According to DFT-HSE06, Sc on Hf's site next to Zr on Hf's site in monoclinic HfO2 in P21/c (charge +1, spin 1, about C1 symmetry, nucleus: O with 3 Hf at 2.04 to 2.21 Å, 2.63 Å from the atom with the most spin) has a PAW-sphere p spin population of the atom of 0.073 electrons.
At the DFT-HSE06 level, the scandium-hydrogen pair (Sc_Mg–H_i) in cubic magnesia (MgO) in Fm-3m, cubic (charge +1, spin 1/2, about C3v symmetry, nucleus: O with 1 H at 1.74 Å and 6 Mg at 2.09 to 2.19 Å, 1.74 Å from the atom with the most spin) (remark: this charge is never the stable one) shows a PAW-sphere p spin population of the atom of 0.137 electrons.